Y2Ir6Al intermetallic (C2/m) by SG4 -> formation energy -0.54 eV/atom
Sc2AgCu2 intermetallic (I4/mmm) by r2SCAN+SOC (remark: doubtful: it includes the strain energy of another functional's geometry) -> formation energy -0.25 eV/atom